Simulation summary

crystal & space group & case & method & remark & result \\
\hline
diamond cubic Si & Fd-3m & Ge on Si's site next to a vacancy of Si, charge -1, spin 3/2, about C3v symmetry & PBEsol on HSE06 geometries & the ground state is unsure & net spin magnetization summed over all Ge sites 0.24 electrons; net spin magnetization summed over all Si sites 2.76 electrons \\
Cu & Fm$\bar{3}$m & freestanding 0.25 nm thick membrane with (110) surface orientation, made, thickness 2 ML, temperature 300 K, current direction [1$\bar{1}$0] & r2SCAN meta-GGA & not checked against measurements & G$_{ball}$/W 4.67 G₀/nm; ballistic conductance per unit cross-sectional area 1.43 ×10¹⁵ S/m²; ballistic conductance per area normalized to the bulk value 1.22; σ/σ$_{bulk}$ in the constant relaxation time approximation with τ = τ$_{bulk}$ 1.23 \\
Zr-doped wurtzite AlN with Zr on 6.25% of cation sites and charge-compensating vacancies on 2.08% of cation sites & - & (0001) film, -3% biaxial strain, one Al$_{44}$Zr$_{3}$N$_{48}$ SQS, single-domain & r2SCAN+rVV10 & not checked against measurements & e$_{33}$ 1.91 C m⁻²; e$_{31}$ -0.91 C m⁻²; e$_{15}$ -0.53 C m⁻²; thin-film piezoelectric stress constant e31,f (clamped) -1.56 C m⁻² \\
F_O in the TaN(001)/a-Al$_{2}$O$_{3}$/TaN(001) stack & - & mixed Al/Ta site (2 Al, 1 Ta), 2.0 Å from the electrode's outermost plane at interface 1, 8.0×10¹³ cm⁻² & LAK & one site in one model & Bader electrons gained by the electrode from the defect 0.57; Bader charge on F -0.92 e \\
P42/nmc tetragonal Hf$_{0.5}$Zr$_{0.5}$O$_{2}$, Al on 6.25% of cation sites, compensating O vacancies on 1.56% of O sites & - & ε$_{xx}$ = ε$_{yy}$ = 0% referred to the polar phase's (111) plane, this phase's own lowest-energy orientation, one SQS realization, Hf$_{15}$Zr$_{15}$Al$_{2}$O$_{63}$ & r2SCAN+rVV10 & the tetragonal cell is distorted, and is tetragonal only on average & effective coordination number of O 3.1; mean bond length of oxygen atoms 2.108 angstrom \\
gas-phase reaction Si(CH3)3(N(C(CH3)(NCH3))(CH3)) → CH3NC(CH3)NCH2 + SiH(CH3)3 & - & - & ωB97M(2)//PBE0-D3(BJ) & not checked against measurements & Δ$_{r}$H(298 K) 178.0 kJ mol⁻¹ \\
anatase TiO$_{2}$ & - & substitutional N on the O site neighboring substitutional N on the O site (N$_{O}$–N$_{O}$), charge +2, atom: Ti with 4 O at 1.87 to 1.91 Å and 2 N at 1.99 to 2.14 Å, 2.0 Å from the defect & r2SCAN meta-GGA & - & QTAIM atomic charge of Ti in the ground state 2.20 e; shift in the QTAIM atomic charge of Ti from its value in the defect-free crystal -0.13 e \\
intact Al–O bond near the amorphous HfO$_{2}$/amorphous Al$_{2}$O$_{3}$ interface & - & 0.3 Å into the amorphous Al2O3 from interface 2, total charge 0, reaction: among the atoms of Al-O + H2, a step that breaks H-H and forms Hf-H, Hf-H and O-H & r2SCAN+rVV10 & one path at one site in one model; a more direct path may be much lower; not checked against measurements & forward barrier height 1.44 eV; activation energy for the reverse reaction, E$_{a}$,r 0.45 eV \\
amorphous HfO$_{2}$ with 6.7 OH/nm² & - & (cyclopentadienyl)tris(dimethylamido)hafnium adsorbed on a full inhibitor layer of hexafluoroacetylacetone (enol) (bound by Hhfac + OH* → C5HO2F6* + H2O; 2.5 per nm²), less one molecule per cell,, slab cell with a surface area of 1.19 nm² & transition-state theory on r2SCAN+rVV10 & not checked against measurements; one patch of a glass that a learned potential made; the reference layer relaxed to a lower form; with estimated vibrations & Arrhenius activation energy of molecular desorption at 250 °C 0.91 eV; log10 of the frequency factor for molecular desorption in s⁻¹ at 250 °C 19.1; common logarithm of k$_{des}$ in s⁻¹ for the molecularly adsorbed species leaving intact at 150 °C 8.3; common logarithm of k$_{des}$ in s⁻¹ for the molecularly adsorbed species leaving intact at 250 °C 10.4; common logarithm of k$_{des}$ in s⁻¹ for the molecularly adsorbed species leaving intact at 350 °C 11.8 \\
gaseous SiMe2(nBu) & - & name: butyldimethylsilicon & ωB97X-D3(BJ) & - & vibrational zero-point energy 5.364 eV \\
bare Ir(111) & - & Cl atom (in Cl3Hf; bonded to Hf; one of 2 alike) of the adsorbed product of the step HfCl4 → HfCl3* + Cl*, coverage 0.98 per nm² & RPBE ΔSCF on r2SCAN+rVV10 geometries & its lab check passed, but had no case like this; the product may have lower forms & Cl 2p3/2 core-level binding energy (CLBE, Fermi-level reference, aligned to one measured peak) 198.22 eV \\
dried amorphous SiO$_{2}$ substrate with exposed, strained silicon sites and 1.4 × 10¹⁴ free OH groups per cm² & - & C atom (bonded to 3 H and C) of intact adsorbed MeCHO, areal coverage of 0.69 per square nanometer & PBEsol ΔSCF on r2SCAN+rVV10 geometries & not checked against measurements; one small patch, and a learned potential made the glass; the surface is metastable, as it has a lower form; at best metastable, as a reacted form is lower; less sure, as electrons probably drifted into a level that the hole pulls down & core-level C 1s binding-energy shift (relative to C bonded to 3 H and C in gaseous MeCHO) 0.45 eV \\
paired Y_Al and O_N substituents at the 180° DW on (11$\bar{2}$0) in wz-AlN & - & armchair inversion domain boundary, charge state +1, defect pair at (0.333, 0.667, 0) and (-0.333, 0.333, 0) in the nonpolar parent cell, wall area 107 Å² per pair, wall kept planar during motion & HSE06 on r2SCAN+rVV10 geometries & not checked against measurements & barrier to domain-wall motion in the defect-free reference, same wall area 2.017 eV \\
reaction Mo((CH3)3CN)2(N(CH3)2)(NH3)* → Mo((CH3)3CN)2(HN(CH3)2)(NH2)* on Mo/N-terminated β-Mo2N(001) & - & - & RPBE//rev-vdW-DF2 & this method puts whole depositions too far uphill; the program warned about an electronic state & energy change of the surface reaction, each species adsorbed on its own -0.36 eV \\
MoSi$_{2}$(110)/w-AlN(0001)/MoSi$_{2}$(110) heterostructure under short-circuit boundary conditions & - & 8 cation planes thick, tetragonal MoSi2 strained to fit the film, abrupt single-domain model, polarized from bottom to top, with one N moved from the film's outermost layer into the electrode at the top interface, one per 75 Å², neutral cell, planes counted from the interface that the polarization points away from & r2SCAN+rVV10 & not checked against measurements; an electrode reconstructed & local cation–anion polar displacement normal to the interface at cation plane 7 0.56 angstrom; local cation–anion polar displacement normal to the interface at cation plane 8 0.71 angstrom \\
gaseous AlCl(NMe3) & - & name: chloro(trimethylamine)aluminium & ωB97M-V without VV10//ωB97X-D3(BJ) & - & dipole moment 5.39 D \\
amorphous phase of In-Ga-Zn-O with 4:1:1 cation stoichiometry & - & O atom (bonded to 3 In and 1 Ga; 2.79 Å from the defect) at an O vacancy holding one H (charge +1; as H on metal; the missing O was bonded to 4 In; nearest metals In at 2.0 Å, In at 2.3 Å, In at 2.6 Å, In at 2.6 Å and In at 3.5 Å) & LAK on r2SCAN geometries & such values missed their lab check; a learned potential made the glass & ¹⁷O quadrupole coupling C_Q (eQV_zz/h) 3.75 MHz \\
reaction Al(N(CH3)2)2(Cp)* → Al(N(CH3)2)(Cp)* + N(CH3)2* on Al-terminated RuAl(100) & - & - & rev-vdW-DF2 & this method missed its lab check & intrinsic activation energy of the surface step, from the adsorbed reactant 0.85 eV; saddle-point energy with respect to the gaseous reactant -2.31 eV \\
a shorted capacitor of polar (Pca21) ZrO2 (111) between N-ended VN(111) electrodes & - & 6 cation planes thick, rock-salt VN strained to fit the film, abrupt single-domain model, polarization counted from cubic fluorite & HSE06 band edges on the r2SCAN+rVV10 line-up & this method missed its lab check; the electrode is strained by up to 6.5%; an electrode reconstructed & n-type SBH (polarization away from the interface) 1.53 eV; Φ$_{n}$ (P pointing toward the interface) 1.89 eV; Schottky barrier for holes Φ$_{Bp}$ (P away from the contact) 4.01 eV; Schottky barrier for holes Φ$_{Bp}$ (P toward the contact) 3.65 eV \\
gaseous MoEt⁻ & - & quintet, anion of: ethylmolybdenum & ωB97M-V//ωB97X-D3(BJ) & - & E$_{elec}$(S=3) − E$_{elec}$(S=2) 0.42 eV \\
amorphous-phase InGaZnO$_{4}$ & - & In atom (bonded to 6 O; 3.78 Å from the defect) at interstitial H (charge -1; as a hydroxyl; nearest metals Ga at 2.4 Å, Ga at 2.5 Å, Zn at 2.8 Å, Ga at 2.9 Å and Ga at 3.1 Å) & r2SCAN meta-GGA & not checked against measurements; a learned potential made the glass; metals trap two of the electrons, and in HSE06 such forms are almost never as stable as charge +1; without the cell's charged background, about 0.2 eV higher per unit of positive charge; with the core hole its sign may differ & In 1s BE shift (initial state only) vs. mean In BE of the defect-free film 0.12 eV; initial-state In 1s core-level binding energy shift relative to the same atom in the defect-free structure 0.07 eV \\
(121) twin grain boundary in MnP-structured NiSi & - & - & r2SCAN meta-GGA & - & d$_{min}$(Ni-Ni) 2.41 angstrom; shortest Ni–Si interatomic distance 2.21 angstrom; d$_{min}$(Si-Si) 2.36 angstrom \\
Sc-doped polar orthorhombic HfO$_{2}$ (Pca2₁) with Sc on 12.5% of cation sites and charge-compensating vacancies on 3.12% of O sites & - & fully relaxed (zero stress), one Hf$_{28}$Sc$_{4}$O$_{62}$ SQS realization, single ferroelectric domain, Voigt axes 1 ∥ long lattice vector and 3 ∥ P counted from fluorite & r2SCAN meta-GGA & not checked against measurements & e$_{33}$ -0.87 C m⁻²; e$_{31}$ -1.13 C m⁻²; e$_{32}$ -1.03 C m⁻²; e$_{15}$ -0.12 C m⁻²; e$_{24}$ 0.57 C m⁻² \\
β-Si$_{3}$N$_{4}$(0001) surface terminated with 6.0 NH$_{2}$ and 6.0 NH per nm² & - & band of the Si-N stretch of NH bonded to Hf and Si (2 modes per cell) at the reacting site after the step N-H* + Hf(NEtMe)4 → N-Hf(NEtMe)3* + HNEtMe, A$_{cell}$ = 1.5 nm² & rev-vdW-DF2 & the product may have lower forms & average interatomic distance in the bonds that stretch 1.718 angstrom \\
clean Si0.5Ge0.5(001)-2×1 & - & band of the bend of SiH bonded to two Cl and Si (the higher in wavenumber of 2 such; one mode per cell) at the reacting site after the step SiH2Cl2(g) → SiHCl2* + H* (at the two atoms of one dimer (bare Si and bare Si)), A$_{cell}$ = 2.5 nm² & GGA-PBEsol & the product may have lower forms & harm. freq. 737 cm-1 \\
amorphous InGaO_x (In/Ga = 1/1) & - & In atom (neighbours O at 2.02, 2.11, 2.13, 2.16 and 2.22 Å; nearest metal In at 3.12 Å; 2.3 Å from the defect) at an O vacancy (charge +1; the missing O was bonded to 3 In and 1 Ga; nearest metals Ga at 1.8 Å, In at 2.3 Å, In at 2.6 Å, In at 2.7 Å and Ga at 3.6 Å) & LAK on r2SCAN geometries & a learned potential made the glass; this form is never the stable one in HSE06 & N$_{s}$↑ − N$_{s}$↓ in the atom's PAW sphere 0.005 electrons; on-site p spin magnetisation within the PAW radius 0.006 electrons; d-orbital spin population in the atom's PAW sphere 0.007 electrons \\
bare Pt(111) surface & - & one impact of a neutral 14.3 eV Xe atom, approach at 45° from perpendicular, extrapolated incoming path passing two first-layer Pt atoms at 0.94 and 1.90 Å, target temperature 0 K & r2SCAN molecular dynamics & one trajectory, not a mean & max. Xe depth relative to the highest host atom (positive below, negative above) -1.58 angstrom; distance of closest approach between the projectile and any Pt atom 2.06 angstrom; maximum Pt recoil energy in the slab 3.36 eV \\
bulk ScF$_{3}$ crystal & Pm-3m & etch reaction ScF3(s) + Hacac(g) → ScF2(acac)(g) + HF(g) & ωB97M-V//r2SCAN+rVV10 & only r2SCAN+rVV10 has a lab check's verdict & overall ΔE per removed atom 2.82 eV \\
bare (001) surface of C54-TiSi$_{2}$ & - & C atom (bonded to 2 F and C) of intact adsorbed hexafluorobutadiene, areal coverage of 0.64 per square nanometer & r2SCAN+rVV10 & the thin slab distorts; the surface is metastable, as it has a lower form; at best metastable, as a reacted form is lower & minimum bond distance r$_{min}$(C–F) 1.30 angstrom; C-F bond length (max) 1.33 angstrom; bond distance R(C–C) 1.34 angstrom; z − z(top heavy atom of the adsorbate-free surface) 3.3 angstrom \\
monoclinic (P21/c) ZrO2 with Y on 12.5% of the cation sites and Ta on 12.5% of the cation sites & - & stress-free, one quasi-random Zr24Y4Ta4O64 cell & r2SCAN+rVV10 & - & effective coordination number of Y 6.7; mean bond length of yttrium atoms 2.249 angstrom; effective coordination number of Zr 6.7; mean bond length of zirconium atoms 2.143 angstrom; effective coordination number of Ta 6.5; mean bond length of tantalum atoms 2.044 angstrom \\
α-AlF$_{3}$(01$\bar{1}$2) with one extra AlF$_{3}$ formula unit & - & ligand transfer F* + Sn(acac)2 → acac* + SnF(acac), which hands acac to the added Al atom (originally bonded to 5 F), A = 1.92 nm² per surface cell & r2SCAN+rVV10 & - & O-Al separation at the saddle point (bond formed in the reaction) 2.56 angstrom; Sn-F separation at the saddle point (bond formed in the reaction) 2.69 angstrom; Sn-O interatomic distance at the saddle point, shorter of two bonds the reaction breaks 2.24 angstrom; Sn-O distance at the transition state, a bond that the reaction breaks, longer of two 2.36 angstrom; fluorine-aluminum distance in the transition-state geometry, for the bond that breaks 1.65 angstrom; lower bound on ν‡, the imaginary frequency at the saddle point 86 cm-1 \\
h-BN (monolayer, free-standing), defect: Cu_N & - & - & rev-vdW-DF2 & not checked against measurements & formation energy when neutral (from fcc Cu and N2 gas) 8.43 eV \\